{"formula": "Li2ZrF6", "sg": "P-31m", "xc": "r2SCAN meta-GGA", "magnetic moment per atom [Bohr magnetons per atom]": 0.00}
{"formula": "ordered CuI0.5Br0.5", "sg": "P4/nmm", "xc": "HSE06+D3", "magnetic moment per atom [Bohr magnetons per atom]": 0.00}
{"formula": "Ba2ZnSb", "sg": "Fm-3m", "xc": "r2SCAN meta-GGA", "magnetic moment per atom [Bohr magnetons per atom]": 0.00}
{"formula": "Cd(NH3)2Cl2", "sg": "Cmm2", "xc": "r²SCAN+rVV10", "magnetic moment per atom [Bohr magnetons per atom]": 0.00}
{"formula": "ZnAl2Rh2O7", "sg": "P-1", "xc": "r2SCAN meta-GGA", "magnetic moment per atom [Bohr magnetons per atom]": 0.00}
{"formula": "Ba2Pt2BCl2", "sg": "I4/mmm", "xc": "r²SCAN+rVV10", "magnetic moment per atom [Bohr magnetons per atom]": 0.00}
{"formula": "TlOF", "sg": "Pmmn", "xc": "r²SCAN+rVV10", "magnetic moment per atom [Bohr magnetons per atom]": 0.00}
{"formula": "Rb2PtH6", "sg": "P-3m1", "xc": "r2SCAN meta-GGA", "magnetic moment per atom [Bohr magnetons per atom]": 0.00}
{"formula": "CuAl2Te3I", "sg": "Cm", "xc": "HSE06+D3", "magnetic moment per atom [Bohr magnetons per atom]": 0.00}
{"formula": "ScCu2Al", "sg": "Fm-3m", "xc": "r2SCAN meta-GGA", "magnetic moment per atom [Bohr magnetons per atom]": 0.00}
{"formula": "SrLaAl4", "sg": "Immm", "xc": "r2SCAN meta-GGA", "magnetic moment per atom [Bohr magnetons per atom]": 0.00}
{"formula": "MgTaB4", "sg": "P6/mmm", "xc": "r2SCAN meta-GGA", "magnetic moment per atom [Bohr magnetons per atom]": 0.00}
{"formula": "SrGeF6", "sg": "R-3m", "xc": "r2SCAN meta-GGA", "magnetic moment per atom [Bohr magnetons per atom]": 0.00}
{"formula": "RaSeS", "sg": "C2/m", "xc": "r²SCAN+rVV10", "magnetic moment per atom [Bohr magnetons per atom]": 0.00}
{"formula": "CsIr2As2", "sg": "I4/mmm", "xc": "r2SCAN meta-GGA", "magnetic moment per atom [Bohr magnetons per atom]": 0.00}
{"formula": "LuOs2As2", "sg": "I4/mmm", "xc": "r²SCAN+rVV10", "magnetic moment per atom [Bohr magnetons per atom]": 0.00}
{"formula": "CsIr2P2", "sg": "I4/mmm", "xc": "DFT (PBE)", "magnetic moment per atom [Bohr magnetons per atom]": 0.00}
{"formula": "ThIr5", "sg": "P6/mmm", "xc": "DFT (PBE)", "magnetic moment per atom [Bohr magnetons per atom]": 0.00}
{"formula": "Os2Ir2Pt", "sg": "P3m1", "xc": "r2SCAN meta-GGA", "magnetic moment per atom [Bohr magnetons per atom]": 0.00}
{"formula": "LaNiZn", "sg": "P-62m", "xc": "r2SCAN meta-GGA", "magnetic moment per atom [Bohr magnetons per atom]": 0.00}
{"formula": "SrCa4O5", "sg": "C2/m", "xc": "r2SCAN meta-GGA", "magnetic moment per atom [Bohr magnetons per atom]": 0.00}
{"formula": "Rb3SbTe4", "sg": "P1", "xc": "r²SCAN+rVV10", "magnetic moment per atom [Bohr magnetons per atom]": 0.00}
{"formula": "CsNi4S4", "sg": "Cmmm", "xc": "DFT (PBE)", "magnetic moment per atom [Bohr magnetons per atom]": 0.00}
{"formula": "Be3ZnPo2Te2", "sg": "C2", "xc": "r²SCAN+rVV10", "magnetic moment per atom [Bohr magnetons per atom]": 0.00}
{"formula": "TiW2B4", "sg": "Pmma", "xc": "r2SCAN meta-GGA", "magnetic moment per atom [Bohr magnetons per atom]": 0.00}
{"formula": "IrB2", "sg": "P63/mmc", "xc": "r²SCAN+rVV10", "magnetic moment per atom [Bohr magnetons per atom]": 0.00}
{"formula": "CaZrNi4", "sg": "F-43m", "xc": "r2SCAN meta-GGA", "magnetic moment per atom [Bohr magnetons per atom]": 0.00}
{"formula": "HfNb7B8S8", "sg": "P3m1", "xc": "r2SCAN meta-GGA", "magnetic moment per atom [Bohr magnetons per atom]": 0.00}
{"formula": "Li3AlSe3", "sg": "Pm", "xc": "r2SCAN meta-GGA", "magnetic moment per atom [Bohr magnetons per atom]": 0.00}
{"formula": "Cd2SnS4", "sg": "I-42m", "xc": "HSE06+D3", "magnetic moment per atom [Bohr magnetons per atom]": 0.00}
{"formula": "TlZnF3", "sg": "Pm-3m", "xc": "r2SCAN meta-GGA", "magnetic moment per atom [Bohr magnetons per atom]": 0.00}
{"formula": "baddeleyite-type ScOF", "xc": "HSE06+D3", "magnetic moment per atom [Bohr magnetons per atom]": 0.00}